Simulation summary

We ran r2SCAN+rVV10 on ScTi2Sn in Cmcm and found that its modulus of rigidity is 54 GPa and its E is 137 GPa. We ran r2SCAN on Sc3SiS2 in Immm and found that its compression modulus is 94 GPa. When Zr$_3$SiO$_8$ in #121 is calculated with HSE06, the n-type Fermi surface complexity factor N$_v$*K* from HSE06 is 2.2, the minimum eigenvalue of the electron effective mass tensor at the HSE06 level is 1.22 m_0, the HSE06 electron effective mass along the heaviest direction is 4.34 m_0, the minimum vertical separation between the two lowest conduction bands near the CBM (HSE06) is 0.00 eV, the assured Fermi surface complexity factor for electrons from HSE06 is 2.2 and the assured HSE06 electron DOS effective mass is 2.69 m_0. When MnPd5S in P4/mmm is calculated with r2SCAN, the compression modulus is 156 GPa.